{"formula": "YScCu4", "sg": "C2/m", "xc": "HSE06 hybrid DFT", "E_form [eV per atom]": -0.22}
{"formula": "Ga3AlP2As2", "sg": "P3m1", "xc": "HSE06 hybrid DFT", "theoretical lowest direct band-gap energy E_dir [eV]": 1.866}
{"formula": "ordered Si0.5Ge0.375Sn0.125", "sg": "Cm, #8", "case": "under biaxial strain of -3% in the (001) plane", "xc": "HSEsol", "remark": "doubtful", "theoretical bandgap energy [eV]": 0.23}
{"formula": "AgCu2SiS4", "sg": "I-42m", "xc": "TM", "remark": "doubtful: it includes the strain energy of another functional's geometry", "E_form [eV per atom]": -0.35}
{"formula": "Cu2Ga2MgZn", "sg": "P-3m1, #164", "xc": "HSE06 hybrid DFT", "remark": "without LO-TO splitting", "top zone-centre optical mode [cm^-1]": 243}
{"formula": "CN4Ti2", "sg": "P-3m1, #164", "xc": "HSE06 hybrid DFT", "theoretical bandgap energy [eV]": 1.84}
{"formula": "CaF6In", "sg": "Fm-3m, #225", "xc": "DFT-LDA", "E_form [eV per atom]": -2.77}
{"formula": "CaAlSi", "sg": "P4/nmm", "xc": "rSCAN", "average DOS within approximately ±0.2 eV of the Fermi level [states/eV per atom]": 0.594}